Calculated properties

At the PBEsol level, karrooite (MgTi2O5) (space group Cmcm) shows a calculated direct band gap of 2.865 eV. Measurements on it find a band gap of 3.4 eV (pseudobrookite).
According to HSE06, a 2D form of WSSe has a calculated direct band gap of 2.229 eV.
According to HSE06@PBE, Al3BN4 (space group P3m1) has a calculated direct band gap of 5.919 eV.
At the HSE06 level, YScSi2O7 (space group C2) (+2% uniaxial deformation along [100], cell otherwise fixed) shows a calculated direct band gap of 6.688 eV.